DFT results

MnAgIn$_2$Se$_4$ [I-42m, tetragonal]
functional: MS-PBEl
density of states within about 0.4 eV of the Fermi level: 0.310 states/eV per atom
spin polarisation near the Fermi level: -27.98 %
largest spin moment on one atom: 4.319 μB

LiSbS [P21/m]
functional: PBEsol
volume: 22.6 Å³/atom

Ru7CoAl8 [Cmmm]
functional: HSE06
density of states within about 0.4 eV of the Fermi level: 0.553 states/eV per atom

BaTaNO$_2$ [Imma, orthorhombic]
functional: MACE-MPA-0 (machine-learned potential)
formation energy: -2.48 eV/atom

MgNi9Sb2 [P4/mmm], neutral Sb vacancy, 48-atom cell, from the pure elements
functional: PBEsol
formation energy: 3.32 eV

Sc$_4$RhInGa$_2$(11-20) [R-3m, rhombohedral], 9.5-Å-thick slab
functional: HSE06
remark: doubtful: it includes the strain energy of another functional's geometry
surface energy: 1.10 J/m2

Sc$_2$Al$_3$InTe$_8$ [C2/m, monoclinic]
functional: PET-MAD-S 1.6 (machine-learned potential)
volume: 30.5 Å³/atom

WMo4S10 [Cm], sheet, 2 layers
functional: HSE06+D3(BJ)
computed smallest direct gap: 2.112 eV
hole mass (harmonic mean over directions): 0.919 m_e
expt.: Mo0.8W0.2S2 (alloy, P63/mmc): optical gap 1.82 eV (monolayer, PL emission energy, photoluminescence)

Ga$_4$Al$_2$BP$_7$ [R3m, rhombohedral]
functional: DSH
computed widest gap near the Fermi level: 1.577 eV
computed gap between filled and empty levels: 1.577 eV

HfTa$_5$Mo$_4$(101) [P4/mmm, tetragonal], 6.3-Å-thick slab
functional: r2SCAN+SOC
density of states within about 0.2 eV of the Fermi level: 1.089 states/eV per atom

YSeO3F [P21/c]
functional: PBEsol
volume: 13.2 Å³/atom

Y4ScAs5 [I4/m], (001) surface, 8.5 Å film
functional: HSE06
remark: doubtful: it includes the strain energy of another functional's geometry
surface energy: 0.70 J/m2